crystal & symmetry & system & measured & method & remark & formation energy [eV] \\
\hline
Sn & Fm-3m, cubic & neutral lattice vacancy, 27 atoms per supercell, pure elements as reference & Sn (β, I41/amd): vacancy formation energy 0.51 eV & r2SCAN & doubtful & 0.15 \\
β-Si3N4 & P63/m & neutral H interstitial, 28-atom cell, Si-rich & - & r2SCAN+D3(BJ) & doubtful: it includes the strain energy of another functional's geometry & 4.17 \\
RbAsF$_{6}$ & R-3, rhombohedral & neutral interstitial oxygen atom, 24 atoms per supercell, pure elements as reference & - & PBE & doubtful: it includes the strain energy of another functional's geometry & 2.51 \\
CuSn$_{3}$O$_{4}$ & Pmm2, orthorhombic & neutral tin-site vacancy (site 2 of 2), 32 atoms per supercell, pure elements as reference & - & MACE-MPA-0 (machine-learned potential) & doubtful: it includes the strain energy of another functional's geometry & 2.08 \\
IrO2 & P42/mnm & neutral O vacancy, 24-atom cell, Ir-rich & - & optB88-vdW & doubtful: it includes the strain energy of another functional's geometry & 1.77 \\
CuO & P4$_{2}$/mmc, tetragonal & neutral oxygen-site vacancy, 32-atom cell, Cu-rich growth conditions & - & PW91 & doubtful: it includes the strain energy of another functional's geometry & 0.84 \\
ScSbSe$_{2}$Te & R3m, rhombohedral & neutral selenium-on-tellurium antisite (next to 3 Sb), 30 atoms per supercell, pure elements as reference & - & MACE-MPA-0 (machine-learned potential) & doubtful: it includes the strain energy of another functional's geometry & -0.27 \\
ZrVP & Pnma, orthorhombic & neutral vanadium-site vacancy, 24 atoms per supercell, pure elements as reference & - & PBEsol & - & 2.12 \\
In$_{4}$Sb$_{2}$AsP & P-42m, tetragonal & neutral indium-on-arsenic antisite, 32 atoms per supercell, pure elements as reference & - & PET-OMat-S (machine-learned potential) & - & 1.45 \\
benitoite-type BaTiSi$_{3}$O$_{9}$ & - & neutral titanium-on-silicon antisite, 28 atoms per supercell, pure elements as reference & - & PET-OMat-S (machine-learned potential) & - & -0.15 \\
BiSeBr & Pnma, orthorhombic & neutral bismuth-site vacancy, 24 atoms per supercell, pure elements as reference & - & r2SCAN+D3(BJ) & doubtful: it includes the strain energy of another functional's geometry & 3.23 \\
HfTiNbN$_{3}$ & I4mm, tetragonal & neutral nitrogen-site vacancy (next to 4 Hf, 1 Nb and 1 Ti), 30 atoms per supercell, pure elements as reference & - & MACE-MPA-0 (machine-learned potential) & - & 2.81 \\